First-principles data

When a Mn–N defect pair (Mn_Ga–N_i) in wurtzite GaN (charge +1, spin 2, about Cs symmetry, nucleus: Ga with 4 N at 1.94 to 1.96 Å, 3.17 Å from the atom with the most spin, mean of 2 alike) is calculated with r2SCAN on HSE06 geometries (remark: a state with opposed spins is lower; not HSE06's ground state; the isotropic part lacks core polarization; in a test radical the isotropic part was over 25% off the all-electron value), the ⁶⁹Ga isotropic hyperfine coupling is 16.2 MHz and the b(⁶⁹Ga) (axial hf term, A∥ = a + 2b) is 1.22 MHz.
We ran DD-PBE0 on HSE06 geometries on a Ca–Cl defect pair (CaGa–ClO) in beta-Ga2O3 (space group C2/m) (charge +2, spin 1, on the Ga site with 4 O at a mean 1.84 Å and the O site with 3 Ga at a mean 1.91 Å, about C1 symmetry, nucleus: Ga with 6 O at 1.88 to 2.07 Å, 3.89 Å from the atom with the most spin) (remark: the isotropic part lacks core polarization) and found that its ⁶⁹Ga isotropic hyperfine coupling is -51.5 MHz and its b(⁶⁹Ga) (axial hf term, A∥ = a + 2b) is -1.15 MHz.
When a Ga–Cr defect pair (Ga_Si–Cr_i) in diamond cubic Si (charge +1, spin 2, about Cs symmetry, nucleus: Ga with 4 Si at 2.33 to 2.54 Å and 1 Cr at 2.46 Å, part of the defect, 2.46 Å from the atom with the most spin) is calculated with DFT-HSE06 (remark: the isotropic part lacks core polarization), the ⁶⁹Ga isotropic hyperfine coupling is -22.9 MHz and the b(⁶⁹Ga) (axial hf term, A∥ = a + 2b) is -6.65 MHz.
When a Li-on-Ga substitution (LiGa) in zinc-blende GaP (charge -1, spin 1/2, about C3v symmetry, nucleus: Ga with 4 P at 2.36 to 2.37 Å, 4.39 Å from the atom with the most spin, mean of 3 alike) is calculated with DD-PBE0 on HSE06 geometries (remark: the isotropic part lacks core polarization), the ⁶⁹Ga isotropic hyperfine coupling is -12.5 MHz and the b(⁶⁹Ga) (axial hf term, A∥ = a + 2b) is -0.32 MHz.
We ran PBEsol on HSE06 geometries on As on Ga's site next to Ga on As's site in zinc-blende GaAs (space group F-43m) (charge -1, spin 1/2, about C3v symmetry, nucleus: Ga with 4 As at 2.45 to 2.46 Å, 9.32 Å from the atom with the most spin) (remark: this charge is never the stable one; rough, as it's sensitive to the k-mesh; the isotropic part lacks core polarization) and found that its ⁶⁹Ga isotropic hyperfine coupling is 26.5 MHz and its b(⁶⁹Ga) (axial hf term, A∥ = a + 2b) is 0.28 MHz.